DFT results

formula & space group & case & functional & result \\
\hline
NbNi4 & I4/m & - & SCAN+rVV10 & volume 11.6 Å³ per atom \\
ordered Ba0.5Ca0.5S & R-3m & biaxially strained by -0.8% in the (0001) plane & HSE06 hybrid DFT & volume 27.5 Å³ per atom \\
TlO3Cl & R3m & - & r2SCAN meta-GGA & volume 16.9 Å³ per atom \\
K3HCl2 & P-3m1 & - & PET-MAD-S 1.6+D3(BJ) (machine-learned potential) & formation energy -1.65 eV per atom \\